First-principles data

Formula  System  Theory  Isotropic HFCC for ¹³C [MHz]  Dipolar part of the ¹³C hyperfine interaction, (A∥ − A_iso)/2 [MHz]  Spin-up minus spin-down electron count in the atom's Voronoi cell [electrons]
4H-carborundum  pair made of a N interstitial defect and an O interstitial defect, 4H polytype, charge +2, spin 1/2, about Cs symmetry, nucleus: C with 1 N at 1.43 Å, 1 O at 1.43 Å and 2 Si at 1.90 Å, 1.43 Å from the atom with the most spin  DD-PBE0 on HSE06 geometries  -11.0  12.3  0.096